[HSE06 hybrid DFT] galena (lead sulphide), +0.5% uniaxial strain parallel to [110]: lowest ω_opt(Γ) (< 0 if imaginary) = 25.15 cm⁻¹
[rVV10] rhombohedral In3GaSe3S (R3m, #160), [1-100], [0001] shear strain component = +1.5%: lowest ω_opt(Γ) (< 0 if imaginary) = 16.68 cm⁻¹
[DFT (PBEsol)] tetragonal CaGa3Al (I4mm, #107), at 8 GPa: lowest ω_opt(Γ) (< 0 if imaginary) = -40.19 cm⁻¹
[MACE-MPA-0+D3(BJ) (machine-learned potential)] trigonal InGa3Te3S (P3m1, #156), at 0.5 GPa: lowest ω_opt(Γ) (< 0 if imaginary) = 23.94 cm⁻¹
[r2SCAN meta-GGA] trigonal Ga3AlP2Sb2 (P3m1, #156): lowest ω_opt(Γ) (< 0 if imaginary) = 39.98 cm⁻¹
[HSE06 hybrid DFT] MgGaAlO4 (Imma), on the lattice of MgInAlO4: lowest ω_opt(Γ) (< 0 if imaginary) = 142.4 cm⁻¹
[r2SCAN meta-GGA] Ag2Al (I4/mmm): lowest ω_opt(Γ) (< 0 if imaginary) = 123.9 cm⁻¹
[HSE06 hybrid DFT] orthorhombic RhGaS (Pmn21, #31), uniaxially strained by +2% along [010], zero transverse strain: lowest ω_opt(Γ) (< 0 if imaginary) = 84.15 cm⁻¹
[HSEsol] LiSr2AgO4 (P4/mmm): lowest ω_opt(Γ) (< 0 if imaginary) = 104.0 cm⁻¹
[LC-ωPBE] rhombohedral NaLi2MoF6 (R-3, #148), +1.5% uniaxial strain parallel to [0001]: lowest ω_opt(Γ) (< 0 if imaginary) = 108.0 cm⁻¹
[DFT (PBEsol)] AuAlS2 (R-3m): lowest ω_opt(Γ) (< 0 if imaginary) = 86.97 cm⁻¹, mean high-frequency relative permittivity = 8.132, n_avg (long-wavelength limit, mean over directions) = 2.852
[r2SCAN meta-GGA] CsSnTlCl6 (P312): lowest ω_opt(Γ) (< 0 if imaginary) = -34.51 cm⁻¹, mean high-frequency relative permittivity = 2.967, n_avg (long-wavelength limit, mean over directions) = 1.722
[DFT (PBEsol)] tetragonal Sr2CaAg (P4mm, #99): lowest ω_opt(Γ) (< 0 if imaginary) = 53.84 cm⁻¹, ρph(300 K) in the ab plane = 22.65 uOhm cm, phonon-limited resistivity along the c axis at 300 K = 19.10 uOhm cm, λe-ph = 0.200, 300 K electron mean free path = 11.39 nm
[DFT (PBEsol)] tetragonal MgHg4Se4Te (I-4m2, #119): lowest ω_opt(Γ) (< 0 if imaginary) = 15.28 cm⁻¹
[DFT (PBEsol)] monoclinic Ba3Sr3O2Se4 (C2, #5): lowest ω_opt(Γ) (< 0 if imaginary) = -107.1 cm⁻¹, mean high-frequency relative permittivity = 5.391, n_avg (long-wavelength limit, mean over directions) = 2.322
[r2SCAN+D3(BJ)] monoclinic SiSeS (P2/m, #10): lowest ω_opt(Γ) (< 0 if imaginary) = 131.4 cm⁻¹